Task: estimate the DFT-PBEsol result for the band of the O-H stretch of OH bonded to Hf and Ti (one mode per cell) at the reacting site after the step Hf-O-H* + TiCl4 → Hf-O-TiCl3* + HCl (earlier: HfCl4 binds at O-H and loses Cl as HCl, then H2O replaces the grafted group's Cl with OH, releasing HCl (three times)) on alpha-cristobalite SiO2 (101) surface carrying 4.9 × 10¹⁴ single silanols/cm² (1.6 nm² cell) (remark: the product may have lower forms).
Answer: average length of the stretching bonds 0.974 angstrom